formula	space group	case	theory	remark	computed energy gap between occupied and unoccupied states [eV]
trigonal PtZrSi	P31m	bismuth substituting for silicon (next to 3 Pt and 6 Zr), 1 in 9	BEEF-vdW	-	0.000
trigonal TlPd$_2$Se$_3$	P$\bar{3}$m1	copper substituting for palladium (6-fold site), 1 in 12	HSE06	doubtful	0.000